Simulation summary

formula	space group	system	method	remark	net μ_spin per cell [μB]	highest spin moment of any atom [μB]
InAlSeTe	P3m1	indium-site cobalt (next to 1 Al and 3 Te), site fraction 1/8	rev-vdW-DF2	doubtful	0.223	0.253
vanadyl phosphate	C2/m	neutral missing vanadium atom, 28-atom supercell	SCAN	-	1	0.176